Computed values

Compound & Symmetry & System & Functional & Magnetization M [Bohr magnetons per atom] \\
\hline
TiIn & - & (001)-oriented film, t_film ≈ 10 Å, surface ∥ parent {10-10}_hex, Au replacing the outermost In & SOGGA & 0.38 \\
(101)-oriented Fe5Ir surface & No. 123 & 8.0 Å thick film & optB88-vdW & 2.40 \\